amorphous In-Ga-O with In:Ga = 2:1, O atom (bonded to 2 In and 1 Ga; 3.48 Å from the defect) at interstitial H (charge -1; as a hydroxyl; nearest metals Ga at 2.3 Å, Ga at 2.4 Å, In at 2.6 Å, In at 2.8 Å and Ga at 3.0 Å) / r²SCAN (remark: not checked against measurements; a learned potential made the glass; it may ionize in a larger cell; metals trap two of the electrons, and in HSE06 such forms are almost never as stable as charge +1; includes a lasting rearrangement of the glass; without the cell's charged background, about 0.2 eV higher per unit of positive charge; with the core hole its sign may differ) / initial-state ΔBE(O 1s) vs. the O mean in the defect-free film: -0.20 eV / ΔEB(O 1s, initial state) with respect to the same site in the defect-free cell: -0.05 eV